First-principles data

When InAlAsP (Cm) is calculated with PBEsol+D3(BJ), the electron band mass is 0.10 m₀.
When SnSiO$_4$ (Cmmm) is calculated with PBEsol, the electron band mass is 0.27 m₀.
When Ba$_4$ZrSnTi$_2$O$_{12}$ (Pmm2) is calculated with PBEsol, the electron band mass is 2.27 m₀.
We ran PBE+D3 on γ-GaSe (R3m) and found that its electron band mass is 0.12 m₀. Experimentally, GaSe (phase not stated) has an electron mass of 0.5 m_e (in the basal plane, indirect-gap conduction band minimum).
When In2AlGa2As4Sb (Cm) is calculated with r2SCAN, the electron band mass is 0.04 m₀.
When W2MoS3Se3 (Cm) is calculated with LDA (remark: doubtful), the electron band mass is 0.58 m₀.
We ran PBE+D3(BJ) on an atomically thin sheet of MoSeTe (R3m) (1 ML) (remark: doubtful) and found that its electron band mass is 0.61 m₀.
We ran PBEsol+D3(BJ) on MgZnSe$_2$ (P3m1) and found that its electron band mass is 0.12 m₀.
We ran PBEsol+D3 on Li$_2$BaMgAs$_2$O$_8$ (P$\bar{3}$) and found that its electron band mass is 0.50 m₀.
We ran PBEsol on RbCu$_3$S$_2$ (C2/m) and found that its electron band mass is 0.22 m₀.
We ran vdW-DF-cx on Cs$_2$Y$_2$Hg$_2$SeS$_5$ (Amm2) and found that its electron band mass is 0.30 m₀.
When InGaSe$_2$ (C2/m) is calculated with PBE, the electron band mass is 0.19 m₀.
We ran PBE on MgHf$_2$O$_5$ (Cmcm) (remark: doubtful) and found that its electron band mass is 0.48 m₀.
We ran PBEsol+D3(BJ)-ATM+SOC on an atomically thin sheet of 3R-WS$_2$ (R3m) (4L) and found that its electron band mass is 0.54 m₀.
When KLaTi2O6 (I-42m) is calculated with LDA, the electron band mass is 0.94 m₀.
When ZnCdGeSiO$_6$ (R3) is calculated with PBE, the electron band mass is 0.25 m₀.
We ran LDA on ScInGaAlO$_6$ (R3) and found that its electron band mass is 0.36 m₀.
When H$_4$MnO$_2$BrCl (Cm) is calculated with TPSS (remark: doubtful), the electron band mass is 2.55 m₀.
We ran AM05 on CsRb$_3$F$_4$ (Pm$\bar{3}$m) and found that its electron band mass is 0.46 m₀.
We ran AM05 on an atomically thin sheet of TiSn$_2$S$_6$ (C2/m) (2L) and found that its electron band mass is 1.07 m₀.
When a sheet of tetradymite (Bi2Te2S) (R-3m) (2 layers) is calculated with PBE+D3(BJ), the electron band mass is 0.08 m₀.
When Cd3ZnTe2Se2 (Cmm2) is calculated with PBEsol+D3, the electron band mass is 0.06 m₀.
When GeSeS (I2$_1$2$_1$2$_1$) is calculated with PBE, the electron band mass is 0.52 m₀.
We ran PBE+D3(BJ) on an atomically thin sheet of In$_3$Ga$_3$Se$_4$Te$_2$ (Cm) (1 ML) and found that its electron band mass is 0.17 m₀.